First-principles data

According to r2SCAN, an O atom (bonded to 1 In and 3 Zn; 3.99 Å from the defect) at an O vacancy holding two H (charge +2; as one H on metal and a hydroxyl; the missing O was bonded to 3 Zn; nearest metals Zn at 1.8 Å, Zn at 2.2 Å, Zn at 2.5 Å, Zn at 3.2 Å and In at 3.7 Å) in amorphous InGaZnO4 (cooled at 270 K/ps) (remark: such values missed their lab check; a learned potential made the glass) has a C_Q (e²qQ/h) of ¹⁷O of -0.97 MHz and a η (EFG) of 0.80.